Computed values

At the PBE level, the anion-first Al<sub>2</sub>AsSb/Ge<sub>3</sub>Sn interface with Ge<sub>3</sub>Sn under −1.2% strain (remark: positive if it keeps its carrier in the second material) shows a VBO of 0.559 eV and a conduction band edge offset of 0.903 eV. According to DFT-PBE, trigonal BaLaAu<sub>2</sub>Ge<sub>2</sub> [P-3m1] has an E<sub>form</sub> of -0.78 eV per atom. According to r2SCAN+rVV10, tetragonal KNiGe [P4/nmm] has a net magnetic moment μ of 0.00 Bohr magnetons per atom. According to DFT-PBEsol, AlGaPAs/Ga<sub>2</sub>PAs (cation first, ε = +0% in Ga<sub>2</sub>PAs) has a magnitude of ε<sub>barrier</sub> of 0.211 %.